Simulation summary

* NbTlI3Br2Cl [P1], (011)-oriented surface: r2SCAN+rVV10 (remark: may be polar) surface energy 0.18 J/m²
* Be2AuCu [Fm-3m], (110)-oriented surface: DFT (r2SCAN) surface energy 1.49 J/m²
* Pd2Zr4N [Fd-3m], (331)-oriented surface: DFT (r2SCAN) surface energy 2.06 J/m²
* Ca3BiTe2 [P-3m1], (01-13) surface: r2SCAN+rVV10 surface energy 0.60 J/m²
* Ru3Tc2C [P-6m2], (10-12)-oriented surface: DFT (r2SCAN) surface energy 3.16 J/m²
* CaAl3 [P63/mmc], (0001) surface: DFT (r2SCAN) surface energy 0.91 J/m²
* GaGeSi3As [P212121], (112)-oriented surface: DFT (r2SCAN) (remark: may be polar) surface energy 1.08 J/m²
* CaLiO [P4/nmm], (210)-oriented surface: DFT (r2SCAN) surface energy 0.71 J/m²